Calculated properties

Task: estimate the HSE06 ΔSCF on r2SCAN geometries result for a Ga atom (neighbours O at 1.84, 1.90, 1.91, 1.97 and 2.15 Å; nearest metal Zn at 2.93 Å) in a-InGaZnO$_{4}$ (cooling rate 270 K/ps) (non-defective cell, melt-quench realization 3) (remark: not checked against measurements; a learned potential made the glass).
Answer: Ga 2p core-level shift (CLS) from the mean Ga binding energy in the pristine film -0.18 eV

Task: estimate the r2SCAN+rVV10 result for Yb in place of Li at the 180° domain wall on (11-20) in R3c LiNbO3 (the Y wall, charge +2, defect at (0.25, 0.25, 0.25) of the non-polar parent's rhombohedral cell, one defect per 82 Å² of wall).
Answer: minimum Yb bond length at the lowest-energy domain-wall site 2.12 angstrom, Bader charge on Yb at the lowest-energy domain-wall site 2.18 e, smallest Yb bond length, lower-energy domain 2.13 angstrom and Bader atomic charge of Yb in the domain where it is most stable 2.18 e

Q: What does r2SCAN+rVV10 give for Mg and Si co-doped wurtzite AlN (16.7% and 16.7% of cation sites, respectively) ((0001) monodomain film, in-plane biaxial strain -3%, a single quasi-random Al$_{32}$Mg$_{8}$Si$_{8}$N$_{48}$ configuration)?
A: The clamped-ion contribution to the piezoelectric constant e33 is -0.55 C/m2, the ion-relaxation contribution to e33 is 1.48 C/m2 and the clamped-ion elastic stiffness constant c33 is 531 GPa.

Q: What does B2GP-PLYP-D3(BJ)//ωB97X-D3(BJ) give for the gas-phase dissociation WOCl4(OH2) → WOCl3(OH2) + Cl (remark: not checked against measurements)?
A: The bond dissociation energy at 0 K is 2.74 eV.

Q: What does ωB97M-V//ωB97X-D3(BJ) give for the dipolar dissociation (DD) channel e⁻ + TeOF$_{2}$ → F⁻ + [TeOF]⁺ + e⁻ (gas phase) (remark: not checked against measurements)?
A: The thermochemical threshold at 0 K is 10.19 eV.

Task: estimate the ωB97M-V//ωB97X-D3(BJ) result for the gas-phase oxidative addition Ir(MeCp) + SiH4 → IrH(MeCp)(SiH3) (remark: this method missed its lab check on transition metals' reaction enthalpies; strong spin-orbit coupling is left out).
Answer: Δ$_{r}$H(298 K) -301.4 kJ/mol, ΔG$_{rxn}$ (100 °C, 1 bar) -243.3 kJ/mol, ΔG$_{rxn}$ (200 °C, 1 bar) -227.4 kJ/mol, ΔG$_{rxn}$ (300 °C, 1 bar) -211.5 kJ/mol and ΔG$_{rxn}$ (400 °C, 1 bar) -195.9 kJ/mol

Q: What does HSE06 hybrid DFT give for a Si atom (bonded to 3 Si at 2.36 to 2.37 Å; 0.0 Å from the defect's centre; 0.4 Å into the Si from the interface) at a Si dangling bond (backed by three Si, a centre of the Pb family) (charge -1; 0.4 Å into the Si from the interface) in a stack of SiO2 on Si(111) (remark: one small model of the interface)?
A: The Si IAO charge (ground state) is -0.28 e.

Q: What does ωB97M-V//r2SCAN+rVV10 give for the etch step (*Si)SiF3 + F2(g) → *SiF + SiF4(g) (F2 breaking the last Si-Si back bond; once the site has reacted with 2 F2) on F-terminated Si(100)-(2×1), one F per dimer atom (surface unit cell of 1.18 nm²) (remark: not checked against measurements)?
A: The energy change of reaction, separated reactants to products after desorption is -7.82 eV.

Q: What does PBEsol (partly with r2SCAN force constants) + T-matrix and Boltzmann transport give for an Al atom occupying a Hf lattice site (Al$_{\mathrm{Hf}}$) in baddeleyite-type HfO$_{2}$ (defects of charge +1 at 1×10²⁰ cm⁻³, no scattering by free electrons or holes, mean over crystal directions) (remark: the same calculation in r2SCAN missed its lab check on dopants that give free carriers; the host's anharmonic force constants fit less well than usual; rough, as a distortion around the defect is nearly unstable)?
A: The lattice thermal conductivity at room temperature with defect scattering from the mass difference only is 12.3 W/mK.

Task: estimate the HSE06-D3(BJ)//r2SCAN+rVV10 result for H2 adsorbed on Cu2O(100) with 5.6 bridging OH per nm² (a model of copper's native oxide), carrying the product of Ru(tmm)(CO)3 → Ru(tmm)(CO)2* + CO (1.43 nm² cell) (remark: not checked against measurements; the precursor's own reaction is doubtful).
Answer: molecular adsorption energy (negative if bound) -0.11 eV

Task: estimate the transition-state theory on optB88-vdW//r2SCAN+rVV10 result for the reaction Mo(CO)6 → Mo(CO)5* + CO* at a full inhibitor layer of pyrrole (bound by pyrrole → C4H4N* + ½ H2; 4.7 per nm²) on clean (110) surface of tungsten (cell footprint 1.48 nm², gas pressure set to 10 Pa) (remark: not checked against measurements; an unconfirmed saddle; the inhibitors move aside, over an unknown barrier; with estimated vibrations).
Answer: Arrhenius activation energy of the reaction from the adsorbed state at 250 °C 1.64 eV, common logarithm of the forward reaction rate coefficient (per second, from the adsorbed state) at 250 °C -5.8, log10 k$_{r}$ (reverse reaction, k$_{r}$ in s⁻¹) at 250 °C -2.6 and log10 γ (γ = reaction probability per collision) at 250 °C -15.6

Q: What does r2SCAN meta-GGA give for Sc impurity at the Σ7 (21$\bar{3}$0)[0001] symmetric tilt grain boundary in hexagonal close-packed Ru (substitutional at a Ru site 2.3 Å from the GB plane, one solute per 0.61 nm²) (remark: this method missed its lab check)?
A: The E$_{seg}$ relative to a substitutional site in bulk Ru (negative if bound) is -0.86 eV.